BH3* + F* → BH2* + HF* on Mo(110) (7.1 F/nm² precoverage), in-plane cell area 1.12 nm² by harmonic transition-state theory on optB88-vdW//rev-vdW-DF2 (remark: the same calculation in rev-vdW-DF2 missed its lab check on clean surfaces' barriers; the layer rearranges into a higher form than its reference, and a lower one may exist) => lg(kf/s⁻¹) at 200 °C, site-normalised, unit coverages -1.3, lg(kf/s⁻¹) at 300 °C, site-normalised, unit coverages 1.4, lg(kf/s⁻¹) at 400 °C, site-normalised, unit coverages 3.3
reaction Ru(PhEt)(chd)* → Ru(chd)* + PhEt* on Ru(0001) precovered with 10.1 H per nm², 1.59 nm² cell, PhEt: ethylbenzene, chd: 1,3-cyclohexadiene by harmonic transition-state theory on rev-vdW-DF2 (remark: this method missed its lab check on clean surfaces' barriers; the search may have missed a lower arrangement of the layer; the path may rise further; only an estimate, as no saddle converged; may be too fast, as any rise to the separated fragments isn't counted) => base-10 logarithm of the forward reaction rate constant in s⁻¹ at 200 °C -1.2, base-10 logarithm of the forward reaction rate constant in s⁻¹ at 300 °C 1.2, base-10 logarithm of the forward reaction rate constant in s⁻¹ at 400 °C 2.9